Task: estimate the r²SCAN on HSE06 geometries result for the niobium-fluorine pair (Nb_Zr–F_O) in monoclinic ZrO2 (charge 0, spin 1, on the O site with 3 Zr at a mean 2.09 Å, about C1 symmetry, nucleus: O with 3 Zr at 2.14 to 2.24 Å and 1 Nb at 2.18 Å, 2.18 Å from the atom with the most spin) (remark: in a test radical the isotropic part was over 25% off the all-electron value).
Answer: ¹⁷O A_iso -0.81 MHz and ¹⁷O dipolar hyperfine coupling T (A∥ = a_iso + 2T) 1.31 MHz

Q: What does r²SCAN on HSE06 geometries give for the vacancy-hafnium pair (V_O–Hf_Al) in α-Al2O3 (space group R-3c) (charge -1, spin 1, about C1 symmetry, nucleus: O with 4 Al at 1.82 to 2.07 Å, 3.05 Å from the atom with the most spin) (remark: the ground state is unsure; in a test radical the isotropic part was over 25% off the all-electron value)?
A: The ¹⁷O A_iso is -40.9 MHz and the ¹⁷O dipolar hyperfine coupling T (A∥ = a_iso + 2T) is -3.69 MHz.

Task: estimate the r²SCAN on HSE06 geometries result for the nitrogen-nitrogen pair (N_O–N_O) in C-type Y2O3 (charge +2, spin 1, about C2 symmetry, nucleus: O with 4 Y at 2.20 to 2.35 Å, 4.61 Å from the atom with the most spin, mean of 2 alike) (remark: in a test radical the isotropic part was over 25% off the all-electron value).
Answer: ¹⁷O A_iso -1.25 MHz and ¹⁷O dipolar hyperfine coupling T (A∥ = a_iso + 2T) -0.41 MHz

Task: estimate the DD-PBE0 on HSE06 geometries result for the nitrogen-aluminum pair (N_O–Al_Hf) in polar orthorhombic HfO2 (space group Pca21) (charge -1, spin 1/2, on the O site with 3 Hf at a mean 2.10 Å, about C1 symmetry, nucleus: O with 1 Al at 1.99 Å and 2 Hf at 2.01 to 2.12 Å, 2.63 Å from the atom with the most spin) (remark: the electron may be partly the host's own).
Answer: ¹⁷O A_iso -6.95 MHz, ¹⁷O dipolar hyperfine coupling T (A∥ = a_iso + 2T) -4.12 MHz and Voronoi spin population of the atom 0.022 electrons

Q: What does DD-PBE0 on HSE06 geometries give for the zinc-fluorine pair (Zn_Ga–F_O) in β-Ga2O3 (space group C2/m) (charge +1, spin 1/2, on the Ga site with 4 O at a mean 1.84 Å and the O site with 3 Ga at a mean 1.91 Å, about C1 symmetry, nucleus: O with 2 Ga at 1.90 to 2.03 Å and 1 Zn at 1.96 Å, with the most spin)?
A: The ¹⁷O A_iso is -71.9 MHz, the ¹⁷O dipolar hyperfine coupling T (A∥ = a_iso + 2T) is -109 MHz, the ¹⁷O quadrupole coupling constant is -9.20 MHz and the Voronoi spin population of the atom is 0.692 electrons.

Task: estimate the r²SCAN on HSE06 geometries result for the lanthanum-lanthanum pair (La_Zr–La_Zr) in HfZrO4 (space group Pc) (polar orthorhombic phase, Hf and Zr in alternate (001) planes, charge -1, spin 1/2, about C1 symmetry, nucleus: O with 2 Hf at 2.08 to 2.13 Å and 2 La at 2.30 to 2.39 Å, 4.59 Å from the atom with the most spin) (remark: this charge is never the stable one; in a test radical the isotropic part was over 25% off the all-electron value).
Answer: ¹⁷O A_iso -6.17 MHz and ¹⁷O dipolar hyperfine coupling T (A∥ = a_iso + 2T) -4.51 MHz

Q: What does PBEsol on HSE06 geometries give for the lithium-nitrogen pair (Li_i–N_O) in wurtzite ZnO (space group P63mc) (charge +1, spin 1/2, about Cs symmetry, nucleus: O with 4 Zn at 1.94 to 2.01 Å, 3.24 Å from the atom with the most spin, mean of 2 alike)?
A: The ¹⁷O A_iso is -2.03 MHz, the ¹⁷O dipolar hyperfine coupling T (A∥ = a_iso + 2T) is -7.03 MHz, the ¹⁷O quadrupole coupling constant is -0.64 MHz and the Voronoi spin population of the atom is 0.041 electrons.

Task: estimate the DD-PBE0 on HSE06 geometries result for Hf on Ge's site next to Si on Ge's site in alpha-quartz GeO2 (space group P3121) (charge +1, spin 1/2, about C1 symmetry, nucleus: O with 1 Si at 1.61 Å and 1 Ge at 1.76 Å, 2.57 Å from the atom with the most spin) (remark: HSE06, which gave the structure, may spread the hole too far).
Answer: ¹⁷O A_iso -1.93 MHz, ¹⁷O dipolar hyperfine coupling T (A∥ = a_iso + 2T) -4.40 MHz, ¹⁷O quadrupole coupling constant -6.00 MHz and Voronoi spin population of the atom 0.022 electrons

Task: estimate the r²SCAN on HSE06 geometries result for the tin-sulfur pair (Sn_Si–S_O) in alpha-quartz SiO2 (space group P3221) (charge +3, spin 1/2, about C1 symmetry, nucleus: O with 1 S at 1.55 Å and 1 Si at 1.75 Å, 1.55 Å from the atom with the most spin) (remark: in a test radical the isotropic part was over 25% off the all-electron value).
Answer: ¹⁷O A_iso -25.1 MHz and ¹⁷O dipolar hyperfine coupling T (A∥ = a_iso + 2T) -25.8 MHz

Task: estimate the DD-PBE0 on HSE06 geometries result for the vacancy-zirconium pair (V_O–Zr_La) in A-type La2O3 (charge +2, spin 1/2, on the O site with 4 La at a mean 2.39 Å, about C3v symmetry, nucleus: O with 6 La at 2.63 to 2.80 Å, 2.63 Å from the atom with the most spin, mean of 3 alike).
Answer: ¹⁷O A_iso -4.02 MHz, ¹⁷O dipolar hyperfine coupling T (A∥ = a_iso + 2T) -1.48 MHz, ¹⁷O quadrupole coupling constant 0.54 MHz and Voronoi spin population of the atom 0.037 electrons

Q: What does DD-PBE0 on HSE06 geometries give for a cobalt-for-titanium substitution (Co_Ti) in anatase TiO2 (space group I41/amd) (charge -2, spin 3/2, about C2 symmetry, nucleus: O with 2 Ti at 1.83 to 1.92 Å and 1 Co at 2.02 Å, 2.02 Å from the atom with the most spin, mean of 2 alike)?
A: The ¹⁷O A_iso is -14.5 MHz, the ¹⁷O dipolar hyperfine coupling T (A∥ = a_iso + 2T) is -1.69 MHz, the ¹⁷O quadrupole coupling constant is -1.03 MHz and the Voronoi spin population of the atom is 0.035 electrons.

Q: What does HSE06 give for B on Mg's site next to Sc on Mg's site in MgO (space group Fm-3m) (charge -1, spin 1/2, about Cs symmetry, nucleus: O with 5 Mg at 1.98 to 2.06 Å, 3.23 Å from the atom with the most spin)?
A: The ¹⁷O A_iso is -13.1 MHz, the ¹⁷O dipolar hyperfine coupling T (A∥ = a_iso + 2T) is -2.06 MHz, the ¹⁷O quadrupole coupling constant is 1.57 MHz, the quadrupolar asymmetry parameter η_Q is 0.19, the Voronoi spin population of the atom is 0.020 electrons and the l = 0 projected spin population in the atom's PAW sphere is 0.002 electrons.